DFT results

| Compound | Symmetry | Theory | Formation energy per atom [eV atom⁻¹] |
|---|---|---|---|
| Zr4Pt4SiGe3 | Pm | r2SCAN+SOC | -1.1 |